crystal	space group	functional	formation energy from the elements [eV atom⁻¹]
Hg4In5Te	R-3m, No. 166	r2SCAN+rVV10	-0.09